compound & case & method & shortest ruthenium-iridium distance [Å] & net atomic charge of the Ru solute from Bader analysis [e] & change in grain boundary normal expansion with respect to the clean boundary [Å] \\
\hline
Ru at the Σ5 (310)[001] symmetric tilt grain boundary in fcc Ir & substituting for Ir, 4.28 solute atoms per nm² & DFT (r2SCAN) & 2.63 & 0.42 & -0.02 \\